DFT results

GGA-PBEsol gives rhombohedral Be3Pb4S3Se4 (space group R3m) a formation energy of -0.41 eV/atom. GGA-PBEsol predicts that orthorhombic TiGe3 (space group Cmcm) has an elastic Debye temperature of 411.9 K. DFT-LDA predicts that orthorhombic BaAgNiAl5 (space group Imm2) (remark: doubtful: it includes the strain energy of another functional's geometry) has a formation energy of -0.36 eV/atom. MVS gives trigonal Ni2AuIn2 (space group P3m1) (at 8 gigapascals) a density of states within about 0.2 eV of the Fermi level of 0.487 states/eV per atom. r²SCAN gives tetragonal NaClF (space group I4/mmm) an electron effective mass of 1.10 m_e. PET-OMAD-S+D3(BJ) (machine-learned potential) predicts that triclinic C34H42N6NiS4 (space group P-1) has a lowest optical phonon at the zone centre (negative if imaginary) of 26.51 cm⁻¹. r2SCAN+rVV10 predicts that MgNiSn2O6 (space group R3) has a largest spin moment on one atom of 1.694 μB. HSE gives trigonal SrMgZn2In2 (space group P-3m1) a density of states within about 0.2 eV of the Fermi level of 0.329 states/eV per atom. HSE gives monoclinic La2TaNbO8 (space group C2) (ε_biax = +1.6% in the (100) plane) a volume of 14.0 Å³/atom. DFT-LDA predicts that rhombohedral Ga2SeS (space group R3m) has a volume of 22.1 Å³/atom. GGA-PBEsol predicts that tetragonal PtInSi (space group P4/nmm) (+1.5% strain applied along the [110] axis) has a volume of 18.5 Å³/atom. GGA-PBEsol gives Ru4CoAu4 (space group I4/mmm) (-1.2% biaxial strain in the (100) plane) a lattice constant c of 3.760 Å, a density of 15.82 g/cm³, a mean distance to the nearest neighbour of 2.630 Å, a shortest distance from Co to its first shell of neighbours of 2.704 Å, a longest distance from Co to its first shell of neighbours of 2.966 Å and a strain normal to the (100) plane of 1.427 %. r²SCAN predicts that orthorhombic InGa3AsSb3 (space group Amm2) has a theoretical band gap of 0.17 eV. MACE-MPA-0 (machine-learned potential) gives tetragonal CoAg5 (space group P4/mmm) a formation energy of 0.18 eV/atom. r²SCAN gives rhombohedral InGaN2 (space group R3m) a lattice constant a of 3.360 Å, a lattice constant c of 16.59 Å, a density of 6.531 g/cm³, a mean distance to the nearest neighbour of 1.997 Å, a shortest distance from Ga to its first shell of neighbours of 1.923 Å and a longest distance from Ga to its first shell of neighbours of 2.030 Å. MACE-MPA-0 (machine-learned potential) predicts that orthorhombic Ti3GaN (space group Cmcm) has a formation energy of -1.08 eV/atom. vdW-DF2 predicts that monoclinic Sc2IrNi2Pt (space group C2/c) (+1.12% shear, axes [001] and [010]) has a density of states within about 0.4 eV of the Fermi level of 0.862 states/eV per atom. r²SCAN gives monoclinic MoWPt4Si6 (space group Pm) (ε_biax = -3% in the (001) plane) a lattice constant a of 5.335 Å, a lattice constant b of 3.394 Å, a lattice constant c of 9.422 Å, a density of 11.96 g/cm³, a mean distance to the nearest neighbour of 2.417 Å and a shortest distance from Mo to its first shell of neighbours of 2.479 Å. r2SCAN+rVV10 gives WSn2S4Se2 (space group P1) (P1 order) a volume of 23.0 Å³/atom. optB88-vdW predicts that monoclinic InMnI3 (space group C2/m) has a theoretical band gap of 1.20 eV. PBEsol+DMFT gives orthorhombic MnCr6Al6 (space group Immm) (in the MnCr6Ga6 lattice) a largest lasting moment of a d shell in the paramagnet of 3.396 μB and a largest instantaneous moment of a d shell of 3.588 μB. GGA-PBEsol predicts that B27-titanium monoboride (ε_biax = +1.2% in the (010) plane) has a density of states within about 0.2 eV of the Fermi level of 0.511 states/eV per atom, an energy relative to the unstrained cell of 4.778 meV/atom and a mean in-plane stress, positive in tension of 6.098 GPa. rVV10 predicts that triclinic C3S8 (space group P-1) (at 2 gigapascals) has a lowest optical phonon at the zone centre (negative if imaginary) of 47.83 cm⁻¹. GGA-PBEsol gives monoclinic CoAg (space group P21/m) a density of states within about 0.2 eV of the Fermi level of 0.973 states/eV per atom, a mean Fermi velocity of 2.742 10⁵ m/s, a spin polarisation near the Fermi level of -68.08 % and a largest spin moment on one atom of 1.750 μB.